Calculated properties

When Zr on In's site in wurtzite InN in P63mc (charge +1, no free-carrier scattering, 1e20 defects/cm³, 300 K, relaxation-time approximation) is calculated with HSE06 (partly with r²SCAN force constants) + T-matrix and Boltzmann transport (remark: the same calculation in r2SCAN missed its lab check on dopants that give free carriers; the defect's scattering is probably a little low), the phonon frequency f_50 at 50% of the accumulated κ<sub>ph</sub> is 2.0 THz and the phonon mean free path at 50% cumulative thermal conductivity is 370 nm.
When As<sub>i</sub> in 4H-silicon carbide (4H polytype, neutral, 1 unpaired electron, 1e20 defects/cm³, 300 K, relaxation-time approximation) is calculated with HSE06 (partly with r²SCAN force constants) + T-matrix and Boltzmann transport (remark: the same calculation in r2SCAN missed its lab check; leaves out scattering by the defect's spin or reorientation; from a small supercell, whose images affect the defect strongly), the phonon frequency f_50 at 50% of the accumulated κ<sub>ph</sub> is 2.2 THz and the phonon mean free path at 50% cumulative thermal conductivity is 1800 nm.
When C<sub>i</sub> in ZnO (zinc oxide) (charge +1, 1 unpaired electron, no free-carrier scattering, 1e20 defects/cm³, 300 K, relaxation-time approximation) is calculated with HSE06 (partly with r²SCAN force constants) + T-matrix and Boltzmann transport (remark: the same calculation in r2SCAN missed its lab check on dopants that give free carriers; the defect's scattering is probably a little low; leaves out scattering by the defect's spin or reorientation; from a small supercell, whose images affect the defect strongly; rough, as an atom is too loosely held to be harmonic), the phonon frequency f_50 at 50% of the accumulated κ<sub>ph</sub> is 1.7 THz and the phonon mean free path at 50% cumulative thermal conductivity is 170 nm.